Simulation summary

## Ti-Au-Al compound TiAuAl (space group P-6m2, No. 187)
MACE-MPA-0 (machine-learned potential) results
θ<sub>D</sub>^el: 315.9 K